Calculated properties

Ag2CuIn4(001) surface (C2/m), d_slab = 10.8 Å by DFT-r2SCAN -> WF 4.0 eV
WRhCo2 (Amm2), neutral V_Co (site 3 of 3), 32 atoms per supercell by DFT-HSE06 -> electronic density of states near the Fermi level (within about 0.4 eV) 0.382 states/eV per atom, degree of spin polarisation around EF 12.92 %, total magnetic moment per cell 17.78 μB, maximum spin magnetic moment on a single atom 1.793 μB